Simulation summary

compound, space group, theory, result
tetragonal Y2Ir3ZnGa4, "P-4m2, no. 115", r2SCAN meta-GGA, "bare Drude plasma energy 4.44 eV; minimum principal-axis bare plasma energy ħω_p,min 2.46 eV; lowest volume plasmon energy E_p 15.02 eV; localized surface plasmon resonance quality factor −ε_1/ε_2 at 633 nm 0.45; solar-weighted absorptance of an optically thick sample 37 %; daylight transmittance of a 10 nm film 32 %"
tetragonal SrPd2AuGe, "P4/nmm, no. 129", r2SCAN meta-GGA, 4d-projected electron count per Pd site in the occupied bands 9.4; occupied Pd 4d band center relative to the Fermi level -2.87 eV; 5d-projected electron count per Au site in the occupied bands 9.7; occupied Au 5d band center relative to the Fermi level -4.95 eV; 4s-projected electron count per Ge site in the occupied bands 1.5; occupied Ge 4s band center relative to the Fermi level -9.05 eV
orthorhombic V12Sn3Sb, "Pmmm, no. 47", r2SCAN meta-GGA, N(E_F) 0.61 per eV per atom
tetragonal YScNi2, "P4/mmm, no. 123", r2SCAN meta-GGA, absorptive part of the interband relative permittivity at 3 eV 11; absorptive part of the interband relative permittivity at 5 eV 10
monoclinic La4N2Se3, "C2/c, no. 15", r2SCAN+SOC, magnitude of the valence-band spin splitting 0.00 meV; spin-splitting parameter α of the valence band 0.00 eV Å; conduction-band spin splitting 0.00 meV; spin-splitting coefficient α_CB 0.00 eV Å
Sc4GaS2, Cmcm, r2SCAN meta-GGA, real part of the dielectric constant at a wavelength of 633 nm 1.4; ε″(633 nm) 17
K2SnI4, Cmmm, r2SCAN+rVV10, 3p-projected electron count per K site in the occupied bands 6.0; DOS-weighted average of E − E_VBM over occupied K 3p states -13.10 eV; 5s-projected electron count per Sn site in the occupied bands 2.0; DOS-weighted average of E − E_VBM over occupied Sn 5s states -5.12 eV; 5p-projected electron count per Sn site in the occupied bands 1.6; 5p-projected electron count per I site in the occupied bands 5.5
trigonal La3SeS2, "P-3m1, no. 164", r2SCAN+rVV10, average volume per atom 26 A^3/atom
monoclinic C2H8FN4O4P, "Cc, no. 9", r2SCAN+rVV10, calculated band-gap energy 5.5 eV
BaHgGeSe4, Ama2, r2SCAN+rVV10, magnitude of e²qQ/h at the Ge site 12.8 MHz; position of the highest-frequency peak in the germanium NQR spectrum 2.08 MHz
monoclinic C12H8Br2O2S, "C2/c, no. 15", r2SCAN+SOC, magnitude of the valence-band spin splitting 0.00 meV; spin-splitting parameter α of the valence band 0.00 eV Å; conduction-band spin splitting 0.00 meV; spin-splitting coefficient α_CB 0.00 eV Å
monoclinic BaSrPtO3, "C2/m, no. 12", r2SCAN meta-GGA, B_0 106 GPa